First-principles data

With r2SCAN+rVV10, we obtain for CuZn(OH)₃Cl (P2₁/m) a net magnetization of 0.00 μB/atom.

With r2SCAN, we obtain for RbAg₂HfF₈ (C2/m) a net magnetization of 0.08 μB/atom.

With r2SCAN+U, we obtain for SrAg₂NpBr₈ (P-1) a net magnetization of 0.00 μB/atom.

Calculations on Cs₂NbBr₄F₂ (C2/m) with r2SCAN+rVV10 yield a net magnetization of 0.00 μB/atom.

With r2SCAN, we obtain for SrSc(PO4)2 (C2/m) a net magnetization of 0.08 μB/atom.

With r2SCAN, we obtain for NaNp₂S₃ (Immm) a net magnetization of 1.44 μB/atom.

Calculations on ScTi₂Fe₉ (R-3m) with r2SCAN yield a net magnetization of 1.46 μB/atom.

Calculations on Sc3NiIr2 (P-3m1) with r2SCAN yield a net magnetization of 0.00 μB/atom.